Calculated properties

Compound & System & Functional & Remark & Core-level F 1s binding energy (from the vacuum level of the adsorbate-free surface, calibrated to one measured line) [eV] \\
\hline
bare monoclinic ZrO2(-111) & F atom (bonded to C, and to Zr of the surface; one of 2 alike) of intact adsorbed octafluorocyclobutane, coverage 0.75 per nm² & r2SCAN ΔSCF on r2SCAN+rVV10 geometries & its lab check passed, but had no case like this & 694.14 \\
AlN(10-10), with one F on each top Al and one H on each top N & surface F atom (bonded to Si of the adsorbate; accepting an H bond from N; 0.9 Å above the adsorbate-free surface's top heavy atom) beside reacted SiH2Cl2 (split into ClFH2Si (with F from the slab, with no bond to the surface) and Cl (on Al)), coverage 1.08 per nm² & HSE06 ΔSCF on r2SCAN+rVV10 geometries & its lab check passed, but had no case like this; other products may be lower & 692.87 \\
F-terminated m-HfO2(-111) (18.3 F nm⁻²) & surface F atom (bonded to Hf; 0.5 Å below the adsorbate-free surface's top heavy atom) beside intact adsorbed CF3COOH, coverage 0.76 per nm² & PBEsol ΔSCF on r2SCAN+rVV10 geometries & its lab check passed, but had no case like this; the surface is metastable, as it has a lower form; a bond of the surface opens & 691.06 \\